Simulation summary

Within r²SCAN with HSE06 band edges, interstitial O in BaBi2O6 (P-31m) (in equilibrium with the phases into which the crystal would decompose) is found to have a charge-state +3 formation energy (E$_{F}$ at the VB maximum) of -2.61 eV and a charge-state +1 formation energy (E$_{F}$ at the VB maximum) of -0.53 eV.

W on Ta's site in M'-LuTaO4 (P2/c) (in the growth that favours it most) was studied in r²SCAN with HSE06 band edges, where its charge-state +1 formation energy (E$_{F}$ at the VB maximum) equals -3.49 eV, its charge-state 0 formation energy (E$_{F}$ at the VB maximum) equals 0.47 eV and its charge-state -1 formation energy (E$_{F}$ at the VB maximum) equals 5.26 eV.

Interstitial O in monoclinic zirconium molybdate (ZrMo$_{2}$O$_{8}$) (C2/m) (in the growth that favours it most) was studied in r²SCAN+rVV10 with HSE06 band edges, where its charge-state +4 formation energy (E$_{F}$ at the VB maximum) equals -1.48 eV, its charge-state +3 formation energy (E$_{F}$ at the VB maximum) equals -1.00 eV, its charge-state +2 formation energy (E$_{F}$ at the VB maximum) equals -0.14 eV and its charge-state +1 formation energy (E$_{F}$ at the VB maximum) equals 0.80 eV.

Within r²SCAN with HSE06 band edges, O-site N in double perovskite Ba$_{2}$MgMoO$_{6}$ (in the growth that favours it most) (remark: further charges may be stable) is found to have a charge-state +3 formation energy (E$_{F}$ at the VB maximum) of -1.54 eV and a charge-state +2 formation energy (E$_{F}$ at the VB maximum) of -0.83 eV.

Within r²SCAN with HSE06 band edges, Ag-site Cd in triclinic Ag$_{6}$Mo$_{10}$O$_{33}$ (P$\bar{1}$) (site 2i at 0.49 0.45 0.76, in equilibrium with the phases into which the crystal would decompose) (remark: further charges may be stable) is found to have a charge-state 0 formation energy (E$_{F}$ at the VB maximum) of 1.04 eV.

Within r²SCAN with HSE06 band edges, Al-site Si in monoclinic AgAlGe$_{2}$O$_{6}$ (C2/c) (in equilibrium with the phases into which the crystal would decompose) (remark: further charges may be stable) is found to have a charge-state +1 formation energy (E$_{F}$ at the VB maximum) of -0.79 eV.

Ti-site Al in cubic Ba$_{2}$TiSnO$_{6}$ (Fm$\bar{3}$m) (in the growth that favours it most) was studied in r²SCAN with HSE06 band edges, where its charge-state 0 formation energy (E$_{F}$ at the VB maximum) equals 1.77 eV.

Within r²SCAN with HSE06 band edges, interstitial Si in orthorhombic BaSiN$_{2}$ (Cmce) (in the growth that favours it most) (remark: further charges may be stable) is found to have a charge-state +4 formation energy (E$_{F}$ at the VB maximum) of 0.67 eV, a charge-state +3 formation energy (E$_{F}$ at the VB maximum) of 1.24 eV and a charge-state +2 formation energy (E$_{F}$ at the VB maximum) of 2.27 eV.

Interstitial O in NaTa3O8 (Ibam) (in the growth that favours it most) was studied in r²SCAN with HSE06 band edges, where its charge-state +3 formation energy (E$_{F}$ at the VB maximum) equals 0.10 eV.

Within r²SCAN with HSE06 band edges, S-site F in triclinic Na$_{2}$Ba$_{2}$UO$_{2}$S$_{4}$ (P$\bar{1}$) (site 2i at 0.32 0.66 0.82, in the growth that favours it most) (remark: further charges may be stable) is found to have a charge-state +1 formation energy (E$_{F}$ at the VB maximum) of -0.66 eV and a charge-state 0 formation energy (E$_{F}$ at the VB maximum) of 0.67 eV.

Gd on Sr's site in Sr3TeS2 (Immm) (site 4i at 0 0 0.32, in the growth that favours it most) was studied in r²SCAN+rVV10 with HSE06 band edges (remark: further charges may be stable), where its charge-state +1 formation energy (E$_{F}$ at the VB maximum) equals -1.72 eV and its charge-state 0 formation energy (E$_{F}$ at the VB maximum) equals 0.86 eV.

Within r²SCAN with HSE06 band edges, Hf on Si's site in SrHfSi3O9 (P-6c2) (in the growth that favours it most) is found to have a charge-state +1 formation energy (E$_{F}$ at the VB maximum) of 1.68 eV, a charge-state 0 formation energy (E$_{F}$ at the VB maximum) of 2.65 eV, a charge-state -1 formation energy (E$_{F}$ at the VB maximum) of 8.81 eV and a charge-state -2 formation energy (E$_{F}$ at the VB maximum) of 15.00 eV.

Within r²SCAN with HSE06 band edges, an Ar interstitial in rutile (titanium dioxide) (in the growth that favours it most) (remark: further charges may be stable) is found to have a charge-state +2 formation energy (E$_{F}$ at the VB maximum) of 3.08 eV and a charge-state 0 formation energy (E$_{F}$ at the VB maximum) of 6.85 eV.

Ti-site Nb in cubic Sr$_{6}$TiO$_{8}$ (Fm$\bar{3}$m) (in the growth that favours it most) was studied in r²SCAN with HSE06 band edges (remark: further charges may be stable), where its charge-state +1 formation energy (E$_{F}$ at the VB maximum) equals -4.56 eV.

Bi-site Hf in tetragonal bismuth pentafluoride (BiF$_{5}$) (I4/m) (in equilibrium with the phases into which the crystal would decompose) was studied in r²SCAN+rVV10 with HSE06 band edges, where its charge-state 0 formation energy (E$_{F}$ at the VB maximum) equals 2.10 eV and its charge-state -1 formation energy (E$_{F}$ at the VB maximum) equals 4.83 eV.

Interstitial N in monoclinic Ca$_{4}$GeN$_{4}$ (P2$_{1}$/c) (in the growth that favours it most) was studied in r²SCAN with HSE06 band edges (remark: further charges may be stable), where its charge-state +3 formation energy (E$_{F}$ at the VB maximum) equals -0.13 eV and its charge-state +2 formation energy (E$_{F}$ at the VB maximum) equals -0.11 eV.

Within r²SCAN with HSE06 band edges, Mo-site Nb in monoclinic ErMoO$_{4}$Cl (C2/m) (in the growth that favours it most) (remark: further charges may be stable) is found to have a charge-state -1 formation energy (E$_{F}$ at the VB maximum) of 3.55 eV.

Mg-site Fe in orthorhombic Mg$_{3}$MoN$_{4}$ (Pmn2$_{1}$) (site 4b at 0.25 0.33 0.5, in equilibrium with the phases into which the crystal would decompose) was studied in r²SCAN with HSE06 band edges, where its charge-state +4 formation energy (E$_{F}$ at the VB maximum) equals -0.75 eV, its charge-state +3 formation energy (E$_{F}$ at the VB maximum) equals -1.18 eV, its charge-state +2 formation energy (E$_{F}$ at the VB maximum) equals -1.22 eV and its charge-state +1 formation energy (E$_{F}$ at the VB maximum) equals -0.84 eV.

Within r²SCAN+rVV10 with HSE06 band edges, F on O's site in WO2Cl2 (Pmc21) (site 2a at 0 0.49 0.48, in equilibrium with the phases into which the crystal would decompose) (remark: further charges may be stable; Its formation energy is below zero at every Fermi level, so either the crystal takes up this defect in bulk, or a competing phase that would limit it isn't listed) is found to have a charge-state 0 formation energy (E$_{F}$ at the VB maximum) of -0.25 eV.

Ge-site Pr in monoclinic ordered GeTe$_{0.5}$Se$_{0.5}$ (Pm) (site 1a at 0 0 0, in the growth that favours it most) was studied in r²SCAN+rVV10 with HSE06 band edges (remark: further charges may be stable), where its charge-state -1 formation energy (E$_{F}$ at the VB maximum) equals 1.95 eV.

Y-site Mn in cubic yttria (Ia$\bar{3}$) (site 8a at 0 0 0, in the growth that favours it most) was studied in r²SCAN with HSE06 band edges, where its charge-state +1 formation energy (E$_{F}$ at the VB maximum) equals -1.19 eV and its charge-state 0 formation energy (E$_{F}$ at the VB maximum) equals 1.34 eV.

Within r²SCAN with HSE06 band edges, Ta on U's site in Li4UO5 (I4/m) (in the growth that favours it most) is found to have a charge-state 0 formation energy (E$_{F}$ at the VB maximum) of 1.39 eV and a charge-state -1 formation energy (E$_{F}$ at the VB maximum) of 2.53 eV.

Within r²SCAN with HSE06 band edges, a Ba-on-Hf antisite in orthorhombic Ba$_{3}$HfF$_{10}$ (Cmcm) (in the growth that favours it most) is found to have a charge-state -2 formation energy (E$_{F}$ at the VB maximum) of 7.81 eV.

Ge-site Sb in orthoenstatite-type magnesium metagermanate (site 8c at 0.04 0.73 0.65, in the growth that favours it most) was studied in r²SCAN with HSE06 band edges, where its charge-state +1 formation energy (E$_{F}$ at the VB maximum) equals -1.23 eV, its charge-state 0 formation energy (E$_{F}$ at the VB maximum) equals 2.27 eV and its charge-state -1 formation energy (E$_{F}$ at the VB maximum) equals 6.16 eV.

Interstitial O in tetragonal Ba$_{4}$Hf$_{3}$O$_{10}$ (I4/mmm) (in the growth that favours it most) was studied in r²SCAN with HSE06 band edges, where its charge-state +2 formation energy (E$_{F}$ at the VB maximum) equals 1.37 eV and its charge-state 0 formation energy (E$_{F}$ at the VB maximum) equals 1.47 eV.

Vanadium-site Nb in β-vanadium(V) oxide (P2$_{1}$/m) (site 2e at 0.2 0.25 0.4, in equilibrium with the phases into which the crystal would decompose) was studied in r²SCAN+rVV10 with HSE06 band edges, where its charge-state 0 formation energy (E$_{F}$ at the VB maximum) equals 0.60 eV.

A La-on-Ti antisite in monoclinic lanthanum dititanate (La$_{2}$Ti$_{2}$O$_{7}$) (P2$_{1}$) (site 2a at 0.47 0.09 0.38, in the growth that favours it most) was studied in r²SCAN with HSE06 band edges (remark: further charges may be stable), where its charge-state +1 formation energy (E$_{F}$ at the VB maximum) equals 0.76 eV.

An Al-on-N antisite in 3C-aluminum nitride (in the growth that favours it most) was studied in r²SCAN with HSE06 band edges (remark: further charges may be stable), where its charge-state +4 formation energy (E$_{F}$ at the VB maximum) equals -2.65 eV and its charge-state +3 formation energy (E$_{F}$ at the VB maximum) equals -0.60 eV.

Within r²SCAN with HSE06 band edges, Mo on Nb's site in Nb2O5 (P1) (site 1a at 0.71 0.47 0.0, in the growth that favours it most) (remark: further charges may be stable) is found to have a charge-state +1 formation energy (E$_{F}$ at the VB maximum) of -2.30 eV and a charge-state 0 formation energy (E$_{F}$ at the VB maximum) of 0.29 eV.

Within r²SCAN with HSE06 band edges, a Ba-on-Mg antisite in orthorhombic BaMgO$_{2}$ (Cmcm) (in the growth that favours it most) is found to have a charge-state +1 formation energy (E$_{F}$ at the VB maximum) of 0.65 eV and a charge-state 0 formation energy (E$_{F}$ at the VB maximum) of 1.86 eV.

Within r²SCAN with HSE06 band edges, In-site Gd in monoclinic BaIn$_{2}$O$_{4}$ (P2$_{1}$/m) (site 2e at 0.35 0.25 0.87, in the growth that favours it most) is found to have a charge-state 0 formation energy (E$_{F}$ at the VB maximum) of 0.40 eV.

S-site Cl in tetragonal SrAgSF (P4/nmm) (in the growth that favours it most) was studied in r²SCAN with HSE06 band edges (remark: further charges may be stable; The perfect crystal gains by a distortion that a defect or a carrier set off in another calculation, so it is probably unstable at 0 K, and these numbers are for the undistorted form), where its charge-state +1 formation energy (E$_{F}$ at the VB maximum) equals -0.16 eV.